Simulation summary

Within r2SCAN, the (11-20) surface of PdNiIn2Bi in P3m1 (8.9 Å film) is found to have a DOS within ~0.2 eV of EF of 0.453 states/eV per atom.

the (100) Au7CuAl2 surface in I4/mmm, #139 (4.1 Å thin film) was studied in SG4, where its DOS within ~0.2 eV of EF equals 0.355 states/eV per atom.

HfAgCuIn in F-43m, #216 was studied in PBEsol, where its DOS within ~0.2 eV of EF equals 0.341 states/eV per atom, its mean Fermi speed equals 7.116 10⁵ m/s, its Voigt–Reuss–Hill shear modulus equals 37.51 GPa, its E_Hill equals 102.7 GPa, its C11 equals 150.6 GPa and its C12 equals 119.9 GPa.

A thin (100)-oriented layer of YMnFeGe2 (roughly 8 angstroms thick) was studied in PBEsol, where its DOS within ~0.2 eV of EF equals 0.809 states/eV per atom, its spin polarization near the Fermi level equals -32.43 % and its largest local spin magnetic moment μ_spin equals 2.816 Bohr magnetons.

Within HSE06, the (110) surface of ZrGe in Pnma (3.4 Å film) is found to have a DOS within ~0.2 eV of EF of 0.544 states/eV per atom.

the (10-10) U2Ni3Al surface in P63/mmc, #194 (8.9 Å thin film) was studied in r2SCAN, where its DOS within ~0.2 eV of EF equals 0.944 states/eV per atom, its spin polarization near the Fermi level equals 17.69 % and its largest local spin magnetic moment μ_spin equals 2.221 Bohr magnetons.

the (101) CrCuAl surface in P4/nmm, #129 (8.3 Å thin film) was studied in HSE12s, where its DOS within ~0.2 eV of EF equals 0.371 states/eV per atom.

Within r2SCAN, the (101) Zr5Ga3 surface in I4/mcm, #140 (4.8 Å thin film) is found to have a DOS within ~0.2 eV of EF of 0.959 states/eV per atom.

Within LDA, WAl in Fd-3m, #227 is found to have a DOS within ~0.2 eV of EF of 0.255 states/eV per atom and a mean Fermi speed of 4.203 10⁵ m/s.

Within r2SCAN+SOC, the (100) Ba2Cu4Zn5 surface in C2/m, #12 (15.3 Å thin film) is found to have a DOS within ~0.2 eV of EF of 0.451 states/eV per atom.

Within r2SCAN+SOC, the (110) surface of PaO2 in Fm-3m (7.6 Å film) is found to have a DOS within ~0.2 eV of EF of 1.194 states/eV per atom.

Within HSE12, a thin (0001)-oriented layer of Li (~15 Å thick, outermost Li replaced by Mg) is found to have a DOS within ~0.2 eV of EF of 0.405 states/eV per atom.